{"formula": "reaction Ru(acac)3* → Ru(CH3C(O)CHC(CH2)O)(acac)2* + H* on Ru(0001) precovered with 0.6 acac per nm²", "case": "1.59 nm² cell, acac: acetylacetonate", "xc": "RPBE//rev-vdW-DF2", "remark": "the reactant is unbound in this method, so this means little", "energy barrier for the surface reaction from the adsorbed initial state [eV]": 0.21}
{"formula": "surface reaction Mo(PF2)2(PF3)3_ads → Mo(PF2)(PF3)3_ads + PF2_ads over Mo(110)", "xc": "r2SCAN+rVV10//rev-vdW-DF2", "remark": "the same calculation in rev-vdW-DF2 missed its lab check; a bond is so stretched that an adsorbate may be little more than its pieces; the path may not begin at the reactant's pose", "energy barrier for the surface reaction from the adsorbed initial state [eV]": 0.40}